Computed values

With r²SCAN, we obtain for hexagonal Zr4MoN3 (space group P6_3/mmc) a ΔE_f of -1.38 eV atom⁻¹. Calculations on orthorhombic MnFe3PtNi3 (space group Imm2) ((001) in-plane biaxial strain of -0.5%) with PET-OMat-S (machine-learned potential) yield a strain energy per atom of 0.319 meV atom⁻¹ and a mean in-plane normal stress in the tension-positive convention of -0.840 GPa. Calculations on Ba2Pb4HfO8 (space group I4/mmm) with SevenNet-l3i5 (machine-learned potential) yield a volume of 19.6 Å3/atom. With PET-OMat-S (machine-learned potential), we obtain for orthorhombic WRu6Ti5 (space group Cmmm) a min. optical phonon freq. at Γ (imag. as negative) of 116.1 cm^-1. Calculations on MnFe11Ir4 (space group Pm-3m) (+1.6% biaxial strain in the (001) plane) with r²SCAN yield a volume of 13.0 Å3/atom. With PBE0@PBE, we obtain for an ultrathin sheet of B2NSb (+1.5% in-plane biaxial strain) an ionization energy of 5.31 eV. With r2SCAN+D3(BJ), we obtain for C5H7I2N5 (space group Pnma) a ΔE_f of -0.21 eV atom⁻¹. With GGA-PBEsol, we obtain for hexagonal Y3PdIn5 (space group P-62m) an elastic stiffness coefficient c33 of 122.5 GPa, an elastic stiffness coefficient c44 of 64.75 GPa, a Poisson's ratio (Voigt–Reuss–Hill average) of 0.246, an aggregate compressional wave velocity V_P of 4.374 km s⁻¹, a transverse sound velocity v_t of the polycrystalline aggregate of 2.540 km s⁻¹ and an elastic-constant Debye temperature T_D of 293.9 K. Calculations on tetragonal HfNiC2 (space group P4/nmm) with HSE yield a bulk modulus K of 250 GPa. Calculations on ScSiGe (space group Cmcm) with SOGGA yield a volume of 17.0 Å3/atom. Calculations on monoclinic MgZn2InGaO6 (space group Pm) ((001) in-plane biaxial strain of +1.5%) with mBJ yield a computed E_g^dir of 2.315 eV. Calculations on monoclinic Ca2CuF8 (space group C2/m) with HSE yield a maximum atom-resolved spin moment of 0.567 μ_B. Measurements on TiAl (tetragonal P4/mmm) find a = 2.831, c = 4.067 Å (phase in multiphase Ta-doped Ti-Al alloy, XRD Rietveld refinement). Measurements on TiAl (γ, P4/mmm) find a density of 3.83 g/cm³. With r²SCAN, we obtain for gamma-titanium aluminide a lattice parameter a of 2.812 angstrom, a lattice parameter c of 4.062 angstrom, a density of 3.870 g/cm³, a ⟨d_NN⟩ of 2.812 angstrom, a shortest Al nearest-neighbour distance of 2.812 angstrom and a largest Al–ligand distance in the first coordination shell of 2.842 angstrom. Calculations on tetragonal CdIn2GeBi4 (space group I-42m) with MACE-MPA-0 (machine-learned potential) yield a min. optical phonon freq. at Γ (imag. as negative) of 19.70 cm^-1. With GGA-PBEsol, we obtain for trigonal GaAl4BAs6 (space group P3m1) a ΔE_f of -0.23 eV atom⁻¹. Calculations on tetragonal ordered MgSe0.8Te0.2 (space group I4/m) with r²SCAN yield a computed E_g^dir of 2.263 eV. With GGA-PBEsol, we obtain for Ru4IrCo (space group P3m1) (-0.8% uniaxial strain along [11-20]) a computed E_g of 0.00 eV. Calculations on orthorhombic Cs2PdS2 (space group Immm) (in the Cs2PdSe2 lattice) with LAK (remark: doubtful) yield a conduction-band effective mass of 1.39 m₀. Calculations on orthorhombic C2H6ISb (space group Pbca) with optB88-vdW yield a ΔE_f of -0.19 eV atom⁻¹. Calculations on tetragonal Ni2CuSn (space group P4/mmm) (in the Pd2CuSn lattice) with PET-OMat-S (machine-learned potential) yield a G_VRH of 29.36 GPa, a modulus of elasticity (Hill average) of 74.50 GPa, an elastic stiffness coefficient c11 of 93.17 GPa, an elastic stiffness coefficient c12 of 32.38 GPa, an elastic stiffness coefficient c13 of 35.88 GPa and an elastic stiffness coefficient c33 of 88.63 GPa. Calculations on tetragonal Sc2HfPd (space group P4/mmm) with MS0 yield a density of electronic states g(E) within roughly 0.2 eV on either side of the Fermi level of 1.078 states/eV per atom and a mean Fermi velocity ⟨v_F⟩ of 2.990 10⁵ m/s. With MACE-MPA-0 (machine-learned potential), we obtain for orthorhombic LiCoN (space group Pmn2_1) ((010) in-plane biaxial strain of +4.5%) a strain energy per atom of 12.12 meV atom⁻¹ and a mean in-plane normal stress in the tension-positive convention of 3.412 GPa. Calculations on rhombohedral CoPdGe2Si2 (space group R-3m) with MACE-MPA-0 (machine-learned potential) yield an elastic stiffness coefficient c44 of 38.77 GPa, a Poisson's ratio (Voigt–Reuss–Hill average) of 0.396, an aggregate compressional wave velocity V_P of 5.049 km s⁻¹, a transverse sound velocity v_t of the polycrystalline aggregate of 2.098 km s⁻¹ and an elastic-constant Debye temperature T_D of 282.3 K. With HSE, we obtain for PdNiSn2 (space group P21/m) (at 6 GPa) a volume of 17.1 Å3/atom. Calculations on cubic TaAg3 (space group Pm-3m) with GGA-PBEsol yield a computed E_g of 0.00 eV. Calculations on ZrMo2SiC4 (space group P3m1) with PBEsol+DMFT yield a highest long-lived on-site d-electron moment in the paramagnetic (PM) phase of 0.092 μ_B, a largest instantaneous d-shell moment m_inst of 1.718 μ_B and a mass enhancement factor of 1.049. With r²SCAN, we obtain for tetragonal Pt2CuGa (space group P4/mmm) a density of electronic states g(E) within roughly 0.2 eV on either side of the Fermi level of 0.195 states/eV per atom. With r2SCAN+D3(BJ), we obtain for tetragonal C2ZnN2 (space group I-42d) (at p = 4 GPa) a volume of 14.5 Å3/atom. Calculations on trigonal ordered TiS1.5Te0.5 (space group P3m1) with r2SCAN+D3(BJ) yield a bulk modulus K of 39 GPa. Calculations on rhombohedral BiZnPTe (space group R-3m) ((0001) in-plane biaxial strain of -0.5%) with rev-vdW-DF2 yield a volume of 25.9 Å3/atom. Calculations on rhombohedral Sc3Rh4Zn (space group R-3m) with PET-OMat-S (machine-learned potential) yield a ΔE_f of -0.89 eV atom⁻¹. With GGA-PBEsol, we obtain for Ti2Ir2Co2ZnGa (space group P-4m2) a min. optical phonon freq. at Γ (imag. as negative) of 88.90 cm^-1.